Within DD-PBE0 on HSE06 geometries, Ta on Ti's site in rutile TiO2 [P42/mnm] (charge 0, spin 1/2, about C2v symmetry, nucleus: Ti with 6 O at 1.86 to 2.03 Å, 2.86 Å from the atom with the most spin, the higher in isotropic coupling's size of 2 such) (remark: not checked against measurements; the defect's images may have set the spin's place) is found to have a quadrupole coupling eQVzz/h of ⁴⁷Ti of 22.4 MHz.